Computed values

According to r2SCAN+U, Bi1 Cr1 O6 Ti1 [P4<sub>2</sub>nm] has a gap slope with pressure of 9.4 meV/GPa, a calculated gap slope with log volume of -1.83 eV, a calculated least direct gap slope with log volume of -1.83 eV, a log moment slope with log volume of 0.21 and a hydrostatic bulk modulus of 195 GPa. At the r2SCAN+U level, Ba7 Cu1 F34 Fe6 [C2/m] shows a gap slope with pressure of -8.6 meV/GPa, a calculated gap slope with log volume of 0.49 eV, a calculated least direct gap slope with log volume of 0.49 eV, a log moment slope with log volume of 0.00 and a hydrostatic bulk modulus of 57.1 GPa. At the DFT-r2SCAN level, Ca(N3)2 [Fddd] shows a gap slope with pressure of 26.4 meV/GPa, a calculated gap slope with log volume of -1.28 eV, a calculated least direct gap slope with log volume of -1.28 eV and a hydrostatic bulk modulus of 48.5 GPa. In the lab, it shows a bulk modulus of 31 GPa. At the DFT-r2SCAN level, RbPdF3 [Pm-3m] shows a gap slope with pressure of -11.3 meV/GPa, a calculated gap slope with log volume of 0.85 eV, a calculated least direct gap slope with log volume of -1.23 eV, a log moment slope with log volume of 0.40 and a hydrostatic bulk modulus of 75.1 GPa.